DFT results

Crystal	Symmetry	Case	Theory	Remark	Result	experiment
Sn₂Zr₂SSe₇	Cm	-	PBE+D3(BJ)	doubtful	electronic density of states near the Fermi level (within about 0.4 eV) 0.241 states/eV per atom	-
NiPtFeMn	P4mm	biaxially strained by +3% in the (100) plane	GGA-PBE	-	electronic density of states near the Fermi level (within about 0.4 eV) 0.772 states/eV per atom; maximum site-projected spin moment 3.633 μ_B	-
As₃Ga₃N₄Sb₂	P3m1	fixed In₃Ga₃N₄Sb₂ cell	rVV10	-	electronic density of states near the Fermi level (within about 0.4 eV) 0.331 states/eV per atom	-
InAuI₄	R3̄m	-	PBE+rVV10L	-	electronic density of states near the Fermi level (within about 0.4 eV) 0.800 states/eV per atom	-
NiPt₅Mn₆	Pmmm	-	SCAN	-	electronic density of states near the Fermi level (within about 0.4 eV) 0.282 states/eV per atom; spin polarisation near the Fermi level 1.95 %; maximum site-projected spin moment 4.094 μ_B	-
Al₅Co₂	P6₃/mmc	biaxially strained by +2.4% in the (0001) plane	GGA-PBE	-	electronic density of states near the Fermi level (within about 0.4 eV) 0.308 states/eV per atom	-
NaCl-type GdS	-	-	GGA-PBEsol	-	electronic density of states near the Fermi level (within about 0.4 eV) 0.851 states/eV per atom; maximum site-projected spin moment 6.722 μ_B	-
Mn3GaN	Pm-3m	spins ferromagnetic	SCAN	-	electronic density of states near the Fermi level (within about 0.4 eV) 0.671 states/eV per atom; spin polarisation near the Fermi level -44.26 %; maximum site-projected spin moment 2.938 μ_B	Mn3GaN (cubic, Pm-3m): ordered moment = 2.34 μB (for Mn, 4.2 K)
arsenolamprite (As)	-	-	LDA	-	electronic density of states near the Fermi level (within about 0.4 eV) 0.133 states/eV per atom	-
Co₆TiGe₃Si₃	P3m1	biaxially strained by -1% in the (0001) plane	GGA-PBE	-	electronic density of states near the Fermi level (within about 0.4 eV) 0.745 states/eV per atom; spin polarisation near the Fermi level -1.19 %; maximum site-projected spin moment 0.281 μ_B; E_strained − E_unstrained 2.591 meV/atom; mean in-plane stress (negative in compression) -3.525 GPa	-
MoTiSe₄	P3̄m1	fixed WMoSe₄ cell	vdW-DF-C09	-	electronic density of states near the Fermi level (within about 0.4 eV) 0.305 states/eV per atom	-
Bi	P6₃/mmc	-	GGA-PBEsol	-	electronic density of states near the Fermi level (within about 0.4 eV) 0.646 states/eV per atom	-